Simulation summary

Crystal  Space group  Case  Functional  Calculated band gap E$_{g}$ [eV]
hexagonal CaMg$_{4}$Sc  No. 187  with the lattice vectors of CaMg$_{4}$Yb  LAK  0.00